At the rev-vdW-DF2 level, an ordered monolayer of the carboxylic acid C13H23F3O2 (R-COOH → RCOO* + H*, R = 12,12,12-trifluorododecyl, H* on a surface anion) on bare rutile SnO2(110) (remark: not checked against measurements; sensitive to the slab's thickness; a small difference, which magnifies errors; at one density or more, not every molecule is bonded to the surface; at one density or more, protons moved, so the layer isn't quite the equation's product) shows a differential reaction energy per molecule from 3.11 to 4.66 molecules/nm² (negative = favorable) of -1.7 eV.

According to rev-vdW-DF2, an ordered monolayer of the phosphonic acid C6H6F9O3P (R-PO(OH)2 → RPO3H* + ½ H2, R = 1H,1H,2H,2H-perfluorohexyl) on bare (110)-oriented RuAl surface (remark: not checked against measurements; r2SCAN+rVV10's magnetism here may be an artefact; a small difference, which magnifies errors) has a differential reaction energy per molecule from 2.28 to 2.66 molecules/nm² (negative = favorable) of -1.5 eV and a differential reaction energy per molecule from 2.66 to 3.19 molecules/nm² (negative = favorable) of -2.9 eV.